DFT results

Task: estimate the TM result for L12 TiAl3.
Answer: DOS within ~0.4 eV of E_F 0.552 states/eV per atom

Task: estimate the N12 result for triclinic CsVSSe2 [#2].
Answer: DOS within ~0.4 eV of E_F 0.359 states/eV per atom, near-E_F spin polarization -9.55 % and max. atomic spin moment m_s 0.354 μB

Q: What does LDA+SOC give for NbSn2PtTe8 [P2/m]?
A: The DOS within ~0.4 eV of E_F is 0.578 states/eV per atom.

Q: What does LDA give for rhombohedral Ni2PdPt3Sb6 [#148]?
A: The DOS within ~0.4 eV of E_F is 0.507 states/eV per atom and the excess enthalpy over a mechanical mixture of P-3m1 NiPtSb2 and P-3m1 PdPtSb2 is 9.609 meV/atom.

Q: What does r2SCAN give for rhombohedral Cu3C [#167] (same cell size and shape as Ni3C)?
A: The DOS within ~0.4 eV of E_F is 0.474 states/eV per atom.

Q: What does PBEsol give for LaLuFe2O6 [R32]?
A: The DOS within ~0.4 eV of E_F is 0.550 states/eV per atom, the near-E_F spin polarization is -62.49 % and the max. atomic spin moment m_s is 2.461 μB.

Task: estimate the optB86b-vdW result for Sn3VS7Te [P3m1] (on the lattice of Sn3ZrS7Te).
Answer: DOS within ~0.4 eV of E_F 0.282 states/eV per atom, near-E_F spin polarization 60.04 % and max. atomic spin moment m_s 1.421 μB

Task: estimate the r²SCAN-L result for cubic Mg4Co3PtSb4 [#215].
Answer: DOS within ~0.4 eV of E_F 0.779 states/eV per atom and excess enthalpy over a mechanical mixture of F-43m MgCoSb and F-43m MgPtSb -3.835 meV/atom

Q: What does WC give for tetragonal Ti6Ni4InGa [#139]?
A: The DOS within ~0.4 eV of E_F is 1.102 states/eV per atom.

Task: estimate the BEEF-vdW result for Ta5W [P2/m].
Answer: DOS within ~0.4 eV of E_F 1.176 states/eV per atom

Task: estimate the PBEsol result for monoclinic Mg2RuIn2Ga [#12].
Answer: DOS within ~0.4 eV of E_F 0.427 states/eV per atom, G_VRH 42.55 GPa, Young's modulus (Voigt–Reuss–Hill average) 109.4 GPa, highest zone-center phonon frequency of the computed cell 280.3 cm-1, Poisson's ratio (Voigt–Reuss–Hill average) 0.285 and longitudinal sound speed in the polycrystalline material 4.682 km/s

Q: What does TM give for orthorhombic LaCu2Zn2 [#69]?
A: The DOS within ~0.4 eV of E_F is 0.654 states/eV per atom.

Q: What does BLYP give for tetragonal Ta6Mn4CoPd [#139]?
A: The DOS within ~0.4 eV of E_F is 0.772 states/eV per atom, the near-E_F spin polarization is 3.35 % and the max. atomic spin moment m_s is 1.194 μB.

Task: estimate the r2SCAN result for orthorhombic PdAuIn2 [#71].
Answer: DOS within ~0.4 eV of E_F 0.251 states/eV per atom and highest zone-center phonon frequency of the computed cell 145.4 cm-1

Q: What does LDA give for Mg2ZrIn [C2/m]?
A: The DOS within ~0.4 eV of E_F is 0.488 states/eV per atom.

Q: What does optB88-vdW give for CuIr3 [Cmmm]?
A: The DOS within ~0.4 eV of E_F is 1.321 states/eV per atom.

Q: What does r²SCAN+D3(BJ) give for monoclinic Hf2TaMoS4Se4 [#12] (remark: not the ground state)?
A: The DOS within ~0.4 eV of E_F is 0.227 states/eV per atom, the near-E_F spin polarization is 28.11 % and the max. atomic spin moment m_s is 1.952 μB.

Q: What does PBEsol give for face-centered cubic Zr?
A: The DOS within ~0.4 eV of E_F is 1.417 states/eV per atom.

Q: What does HSEsol give for MgZrZn [P4/nmm]?
A: The DOS within ~0.4 eV of E_F is 0.449 states/eV per atom.

Q: What does optB88-vdW give for tetragonal Sc3RuLiAg [#139]?
A: The DOS within ~0.4 eV of E_F is 0.829 states/eV per atom.

Task: estimate the optB88-vdW result for tetragonal Ta3Si2 [#127].
Answer: DOS within ~0.4 eV of E_F 0.532 states/eV per atom

Task: estimate the r²SCAN+SOC result for In5GaP2Bi4 [C2] (on the lattice of In5GaAs2Bi4).
Answer: DOS within ~0.4 eV of E_F 0.108 states/eV per atom

Task: estimate the r2SCAN result for tetragonal Al3GaP2N2 [#139].
Answer: DOS within ~0.4 eV of E_F 0.227 states/eV per atom and highest zone-center phonon frequency of the computed cell 523.5 cm-1

Q: What does HSE06 give for cubic PdSi2 [#225]?
A: The DOS within ~0.4 eV of E_F is 0.242 states/eV per atom.

Q: What does PBEsol give for tetragonal Hg2SnSiBi4 [#82]?
A: The DOS within ~0.4 eV of E_F is 0.223 states/eV per atom.

Task: estimate the HSE06 result for NaCl-type ScS.
Answer: DOS within ~0.4 eV of E_F 0.412 states/eV per atom

Task: estimate the r2SCAN result for tetragonal CaEu2Zn2Ga [#107].
Answer: DOS within ~0.4 eV of E_F 1.674 states/eV per atom, near-E_F spin polarization 65.38 %, max. atomic spin moment m_s 6.925 μB and excess enthalpy over a mechanical mixture of P4/mmm Ca3Zn2Ga and P4/mmm Eu3Zn2Ga -5.271 meV/atom

Q: What does PBEsol give for Hf4SbAs3Bi4 [I4mm] (remark: doubtful)?
A: The DOS within ~0.4 eV of E_F is 0.263 states/eV per atom.

Task: estimate the AM05 result for tetragonal Co8Al3C [#89] (same cell size and shape as W8Al3C).
Answer: DOS within ~0.4 eV of E_F 1.482 states/eV per atom, near-E_F spin polarization -72.26 % and max. atomic spin moment m_s 1.410 μB

Q: What does optB86b-vdW give for trigonal Ta2HfSi3C6 [#156]?
A: The DOS within ~0.4 eV of E_F is 0.311 states/eV per atom.

Task: estimate the LDA result for Pt3TeS5 [Cm].
Answer: DOS within ~0.4 eV of E_F 0.230 states/eV per atom

Q: What does r²SCAN+SOC give for orthorhombic Sc2Pd2AgAu [#38]?
A: The DOS within ~0.4 eV of E_F is 0.508 states/eV per atom and the excess enthalpy over a mechanical mixture of I4mm ScPdAg and I4mm ScPdAu is -7.895 meV/atom.